Calculated properties

## α-quartz SiO2(10-10) with 7.6 vicinal silanols per nm², after adsorbing 3.1 HF per nm², surface unit cell of 1.31 nm²
r2SCAN+rVV10 results
number of broken back bonds in the cell: 0

## (111) surface of brookite (Pbca) TiO2, a the long axis, H2O chemical potential -1.0 eV versus a free molecule at 0 K, lowest-energy termination among those found
r2SCAN+rVV10 results
remark: this method missed its lab check
surface energy: 0.93 J/m²

## amorphous mixed oxide of indium, gallium and zinc in the atomic proportions 4:2:3, In atom (bonded to 5 O and 1 H; to 5 O without the defect; 2.18 Å from the defect) at an O vacancy holding one H (charge -1; as H on metal; the missing O was bonded to 2 In and 1 Ga; nearest metals In at 1.8 Å, In at 1.8 Å, Ga at 2.1 Å, In at 3.1 Å and Ga at 3.2 Å)
HSE06 on r2SCAN geometries results
remark: such values missed their lab check, which had only other elements; a learned potential made the glass; it may ionize in a larger cell; metals trap two of the electrons, and in HSE06 such forms are almost never as stable as charge +1
quadrupole coupling C_Q of ¹¹⁵In: 172 MHz

## Ir(111), with a quarter layer of O in fcc hollows (2×2), band of the C-C stretch of CH3 bonded to C (mixed with the rock of CH3 bonded to C; bend of CH bonded to two C and Ru; one mode per cell) at the reacting site after the step Ru(EtCp)2 → C14H17Ru* + H* (Ru(EtCp)2 dissociates at a C-H bond of an ethyl's CH3), 1.0 nm² cell
r2SCAN+rVV10 results
remark: not checked against measurements; the product may have lower forms
infrared intensity (per cell, field normal to the surface): 0.0 km/mol

## clean 2×1-reconstructed Si(001) surface, band of the Si-H stretch of SiH bonded to three Si (one mode per cell) at the reacting site after the step SiH3CH3(g) → SiH2CH3* + H* (at neighbouring atoms of two dimers in one row (bare Si and bare Ge)), 2.4 nm² supercell
r2SCAN+rVV10 results
remark: not checked against measurements; the product may have lower forms
infrared intensity (per cell, field normal to the surface): 11 km/mol

## the reaction Ru(cymene)(chd)* + O* → Ru(cyclo[C(C(CH3)2)CHCHC(CH3)CHCH])(chd)* + OH* on Ru(0001) precovered with 7.5 O per nm², 1.59 nm² cell, chd: 1,3-cyclohexadiene, cymene: p-cymene
harmonic transition-state theory on rev-vdW-DF2 results
remark: this method missed its lab check on clean surfaces' barriers; includes a transfer of charge that depends on the cell, and is probably overstated; may be too fast, as any rise to the separated fragments isn't counted
log10 of the forward rate constant in s⁻¹ (200 °C, per site at unit coverages): 5.7
log10 of the forward rate constant in s⁻¹ (300 °C, per site at unit coverages): 7.0
log10 of the forward rate constant in s⁻¹ (400 °C, per site at unit coverages): 8.0

## rutile-structured SnO$_{2}$(110) after surface fluorination to 9.3 F/nm², reaction Sn* + 4 F* + PMe3(g) → Sn vacancy + SnF4(PMe3)(g) at a top Sn atom (originally bonded to 5 O and 1 F), surface unit cell of 1.29 nm²
RPBE//r2SCAN+rVV10 results
remark: not checked against measurements; sensitive to the slab's thickness
overall reaction energy per atom removed: 1.59 eV

## monoclinic ZrO2 (space group P21/c), F on O's site next to N on O's site, charge -1, spin 1/2, on the O site with 4 Zr at a mean 2.21 Å and the O site with 3 Zr at a mean 2.09 Å, about C1 symmetry, nucleus: N with 4 Zr at 2.11 to 2.22 Å, part of the defect, 4.58 Å from the atom with the most spin
r2SCAN on HSE06 geometries results
quadrupole coupling eQVzz/h of ¹⁴N: 0.45 MHz
net spin on the atom (in its Voronoi cell): 0.001 electrons

## near-interface O vacancy in a-SiO$_{2}$/β-Ga$_{2}$O$_{3}$(010), layer: amorphous SiO$_{2}$, distance from interface 1: 4.3 Å, bonded atoms: 2 Si
TASK results
remark: one site in one model; a metastable level in HSE06; a nearby site is lower; a lower state of another sort isn't counted; not converged with the cell's size; the same calculation in HSE06 missed its lab check
transition level above valence band of β-Ga2O3 (+2/+1): 2.33 eV

## ZrB2 (space group P6/mmm), Pt on Zr's site
optB86b-vdW on r2SCAN geometries results
remark: not checked against measurements; may not be converged with the cell's size
solution energy (against bulk Pt and bulk Zr): 5.52 eV

## the reaction TaI5* → TaI4* + I* on Al-terminated Al3Ta(110) precovered with 17.2 H per nm², 1.4 nm² cell
rev-vdW-DF2 results
remark: this method missed its lab check on clean surfaces' barriers; the surface itself rearranges; the search may have missed a lower arrangement of the layer; may include a further rebuilding of the surface; it binds differently on the clean surface
energy of the transition state less that on the clean surface, both relative to the gas: 0.70 eV

## amorphous ternary oxide containing indium and gallium in a mole ratio of 2 to 1, O atom (bonded to 3 In and 1 Ga; 2.51 Å from the defect) at an O vacancy holding one H (charge +1; as H on metal; the missing O was bonded to 3 In and 1 Ga; nearest metals In at 2.2 Å, In at 2.2 Å, In at 2.2 Å, Ga at 2.3 Å and Ga at 4.0 Å)
r²SCAN results
remark: not checked against measurements; a learned potential made the glass; without the cell's charged background, about 0.2 eV higher per unit of positive charge; with the core hole its sign may differ
initial-state O 1s binding-energy shift (relative to its element's mean in the defect-free film): 0.66 eV
initial-state O 1s binding-energy shift (relative to the same atom without the defect): 0.35 eV

## gaseous Sn(SiMe3)Cl3, name: trichloro(trimethylsilyl)tin
binary-encounter-Bethe (BEB) theory on G0W0 levels//ωB97X-D3(BJ) results
remark: not checked against measurements
electron-impact ionization rate coefficient (Maxwellian electrons, kT = 2 eV): 5.4e-16 m³/s
electron-impact ionization rate coefficient (Maxwellian electrons, kT = 3 eV): 5.1e-15 m³/s
electron-impact ionization rate coefficient (Maxwellian electrons, kT = 5 eV): 3.6e-14 m³/s
electron-impact ionization rate coefficient (Maxwellian electrons, kT = 10 eV): 1.9e-13 m³/s

## gas-phase abstraction reaction between Rh(EtCp)(CO)2 and NH$_{2}$ yielding Rh(cyclo[C(CH$_{2}$CH$_{2}$)CHCHCHCH])(CO)$_{2}$ plus NH$_{3}$
ωB97M-V//ωB97X-D3(BJ) results
remark: this method missed its lab check on transition metals' reaction enthalpies
reaction enthalpy at 298 K: -23.9 kJ/mol
Gibbs energy of reaction at 100 °C and 1 bar: -26.8 kJ/mol
Gibbs energy of reaction at 200 °C and 1 bar: -27.9 kJ/mol
Gibbs energy of reaction at 300 °C and 1 bar: -29.0 kJ/mol
Gibbs energy of reaction at 400 °C and 1 bar: -30.3 kJ/mol

## HfO$_{2}$ (amorphous, 6.7 surface OH per nm²), surface O atom (bonded to 2 H and Hf; donating 2 H bonds to Cl; 0.2 Å above the adsorbate-free surface's top heavy atom) beside intact adsorbed WCl6, areal coverage of 0.84 per square nanometer
HSE06 ΔSCF on r2SCAN+rVV10 geometries results
remark: its lab check passed, but had no case like this; one small patch, and a learned potential made the glass; at best metastable, as a reacted form is lower; a bond of the surface opens
core-level O 1s binding energy (from the vacuum level of the adsorbate-free surface, calibrated to one measured line): 537.76 eV
core-level O 1s binding-energy shift (relative to the substrate's own line): 3.41 eV

## ordered Hf$_{0.5}$Zr$_{0.5}$O$_{2}$ (space group Pc, No. 7), pair made of a Sc dopant on a Hf site and an Y dopant on a Hf site, polar orthorhombic phase, Hf and Zr in alternate (001) planes, charge -1, spin 1/2, about C1 symmetry, nucleus: Zr with 7 O at 2.04 to 2.24 Å, 2.14 Å from the atom with the most spin
r2SCAN on HSE06 geometries results
remark: this charge is never the stable one; the isotropic part is numerically unsure by about 3 MHz; the isotropic part lacks core polarization; in a test radical the isotropic part was over 25% off the all-electron value
isotropic ⁹¹Zr hyperfine coupling a: 5.91 MHz

## INT2 structure on the aqueous-phase pathway for Si–Ge scission of SiH$_{2}$(GeH$_{3}$)-GeH$_{3}$ (a molecular model of SiGe) by the HF$_{2}$⁻ anion, 6 further explicit waters, etchant at 1 mol/L, associative path; at this point: with the bond broken and a new group on the center
ωB97M-V/SMD//B3LYP-D4 results
intrinsic atomic orbital charge on the central Si: 0.93 e
intrinsic atomic orbital charge on the leaving Ge: -0.39 e
Si-F Wiberg bond order (new bond): 0.56

## TiN(111) slab capped by a complete layer of NH in place of the next N plane, Zn atom (in C2H5Zn; bonded to C, and to 3 N of the surface) of the adsorbed product of the step N-H* + ZnEt2 → N-ZnEt* + C2H6, areal coverage of 1.08 per square nanometer
r2SCAN on r2SCAN+rVV10 geometries results
remark: an idealized termination; the product may have lower forms; the hole is probably overscreened in this small cell
Bader charge of Zn (with the core hole, counting its charge): 1.50 e
adsorbate's gain of Bader electrons with the core hole (which overstates the charge transfer): 0.41

## periclase (magnesium monoxide), pair made of a N dopant on an O site and a Mg vacancy defect, charge +1, spin 1, about Cs symmetry, nucleus: N with 1 O at 1.30 Å and 1 Mg at 2.17 Å, part of the defect and with the most spin
HSE06 results
principal ¹⁴N hyperfine value (smallest in size): -2.64 MHz
principal ¹⁴N hyperfine value (middle in size): 56.7 MHz
principal ¹⁴N hyperfine value (largest in size): 60.6 MHz
core-polarization part of the isotropic ¹⁴N hyperfine coupling: -39.0 MHz

## InSb (F-43m) with Cd on 6.25% of the In sites (9.0×10²⁰ cm⁻³), periodic array of neutral dopants, at the undoped r2SCAN+rVV10 lattice, no spin-orbit coupling
HSE06 on r2SCAN geometries results
remark: not checked against measurements
band velocity relative to the undoped band's (corrected for the array's band folding, at the Fermi surface): 1
spectral weight kept by the unfolded band (at the Fermi surface): 91 %
share of the band on Cd (at the Fermi surface): 2.6 %
share of the band on the replaced atom before doping (at the Fermi surface): 1.3 %

## amorphous ternary oxide containing indium and zinc in a mole ratio of 2 to 1, In atom (bonded to 6 O; 3.42 Å from the defect) at interstitial H (charge -1; as H on metal; nearest metals Zn at 1.6 Å, Zn at 2.4 Å, In at 2.7 Å, In at 3.3 Å and In at 3.4 Å)
HSE06 on r2SCAN geometries results
remark: such values missed their lab check, which had only other elements; a learned potential made the glass; usually not the lowest form at this charge
quadrupole coupling C_Q of ¹¹⁵In: -203 MHz

## non-polar orthorhombic (Pbcn) HfO$_{2}$ with Mg on 3.12% of the cation sites, compensating vacancies on 1.56% of the O sites and uncompensated vacancies on 1.56% of the O sites, zero pressure, one Hf$_{31}$MgO$_{62}$ SQS
r²SCAN results
remark: not checked against measurements
calculated band gap (counting any defect levels): 2.03 eV

## Pmc2₁ MgZnO$_{2}$ with an Al-for-Mg substitution level of 3.12% (6.6×10²⁰ cm⁻³), ordered alloy, periodically repeated neutral dopants, lattice constants fixed at the undoped r2SCAN values, no SOC
r²SCAN results
remark: not checked against measurements
shift of the valence band edge on doping (aligned at the host's cores): -0.015 eV
spectral weight kept by the valence band edge: 95 %
share of the valence band edge on Al: 0.0 %
shift of the conduction band edge on doping (aligned at the host's cores): -0.058 eV
spectral weight kept by the conduction band edge: 99 %
share of the conduction band edge on Al: 0.7 %

## (001) surface of monoclinic WO$_{3}$, bare at first, after ligand exchange of 1.8 O per nm² at a ratio of 2 F per O, surface unit cell of 1.08 nm²
r2SCAN+rVV10 results
remark: from a provisional projection
mean ICOHP of the intact back bonds to O before the modification (surface W bonded to 1 F of the added atoms): -6.62 eV
mean ICOHP of the intact back bonds to O after the modification (surface W bonded to 1 F of the added atoms): -6.84 eV

## 4H-carborundum (space group P6$_{3}$mc, No. 186), pair made of a B dopant on a C site and a Ge dopant on a Si site, 4H polytype, charge 0, spin 1/2, on the hexagonal site of Si and the quasi-cubic site of C, about C1 symmetry, nucleus: Si with 3 C at 1.87 to 1.90 Å and 1 B at 1.98 Å, 1.98 Å from the atom with the most spin
DD-PBE0 on HSE06 geometries results
net spin on the atom (in its Voronoi cell): 0.082 electrons

## initially bare Al(100), after adsorbing 9.4 Br per nm², reaction 1/2 Br2(g) → Br(surface), 1.27 nm² cell
rev-vdW-DF2//r2SCAN+rVV10 results
remark: r2SCAN+rVV10 missed its lab check; a rebuilt layer, which a real surface needn't reach
mean reaction energy (from zero up to this coverage): -1.83 eV
mean reaction energy (from 6.3 per nm² up to this coverage): -1.67 eV

## a Si dangling bond (backed by two Si and one O) near the interface of HfSiO4 on Si(001), 0.7 Å into the Si from interface 1, the upper (001) face of Si against HfSiO4, total charge 0, reaction: Si-H + HCl → Si-Cl + H2
r²SCAN results
remark: one path at one site in one model; the products have a lower arrangement; only H's modes are counted; not checked against measurements
zero-point correction to the forward barrier (with hydrogen): -0.040 eV
zero-point correction to the forward barrier (with deuterium): -0.028 eV
zero-point correction to the reverse barrier (with hydrogen): -0.035 eV
zero-point correction to the reverse barrier (with deuterium): -0.025 eV
zero-point correction to the reaction energy (with hydrogen): -0.004 eV
zero-point correction to the reaction energy (with deuterium): -0.003 eV

## amorphous In-Ga-Zn oxide (In:Ga:Zn = 1:4:1), Zn atom (with a share of the trapped electrons; neighbours O at 2.06, 2.16, 2.21, 2.22 and 2.41 Å; nearest metal Ga at 2.56 Å; 5.58 Å from the defect) at interstitial H (charge -1; as a hydroxyl; nearest metals Ga at 2.4 Å, Ga at 2.6 Å, Zn at 2.7 Å, Ga at 2.8 Å and In at 3.0 Å)
r²SCAN results
remark: such values missed their lab check; a learned potential made the glass; it may ionize in a larger cell; metals trap two of the electrons, and in HSE06 such forms are almost never as stable as charge +1
quadrupole coupling C_Q of ⁶⁷Zn: -7.8 MHz
field-gradient asymmetry η: 0.84

## amorphous La$_{2}$Hf$_{2}$O$_{7}$ network, reaction La-O + H2O → La-OH + H-O of one molecule with one La-O bond, bond length 2.5 Å, site chosen for a low product, attacked atom La (7 O), leaving atom O (2 Hf, 1 La, at 105° and 108° to the bond)
r2SCAN+rVV10 results
remark: barely checked against measurements; a learned potential made the glass; other bonds change too; probably about 0.2 eV too low, to judge by coupled cluster on molecules; the search is unsure in glasses with a metal; the attacked bond doesn't fully break; the energy may include a settling of the glass
transition-state energy (relative to the free gas and the empty glass): -0.20 eV

## amorphous mixed oxide of indium, gallium and zinc in the atomic proportions 2:1:3, Zn atom (bonded to 4 O; 3.45 Å from the defect) at an O vacancy holding one H (charge -1; as H on metal; the missing O was bonded to 3 In; nearest metals In at 2.1 Å, In at 2.6 Å, In at 2.6 Å, Ga at 2.6 Å and Ga at 3.1 Å)
r²SCAN results
remark: not checked against measurements; a learned potential made the glass; the structure isn't a minimum in HSE06; it may ionize in a larger cell; metals trap two of the electrons, and in HSE06 such forms are almost never as stable as charge +1; without the cell's charged background, about 0.2 eV higher per unit of positive charge; with the core hole its sign may differ
initial-state Zn 1s binding-energy shift (relative to its element's mean in the defect-free film): -0.31 eV
initial-state Zn 1s binding-energy shift (relative to the same atom without the defect): -0.04 eV

## polar Pca2₁ phase of Hf$_{0.5}$Zr$_{0.5}$O$_{2}$ with 6.25 cat.% Zn and 6.25 cat.% W, 0 GPa, one Hf$_{14}$Zr$_{14}$Zn$_{2}$W$_{2}$O$_{64}$ quasirandom supercell, spatially uniform +P to −P switching, cross-plane oxygen motion through Pbcm
r2SCAN+rVV10 results
remark: this method missed its lab check; real films switch at far lower fields
intrinsic coercive field from the path's steepest slope (forward): 14.9 MV/cm
intrinsic coercive field from the path's steepest slope (backward): 13.9 MV/cm

## wurtzite aluminium nitride (space group P6$_{3}$mc, No. 186), pair made of a Mg dopant on an Al site and an Al vacancy defect, charge 0, spin 1, about Cs symmetry, nucleus: Mg with 4 N at 2.01 to 2.06 Å, part of the defect, 3.11 Å from the atom with the most spin
PBEsol on HSE06 geometries results
remark: the ground state is unsure; may be spin-contaminated
quadrupole coupling eQVzz/h of ²⁵Mg: 6.25 MHz
net spin on the atom (in its Voronoi cell): -0.002 electrons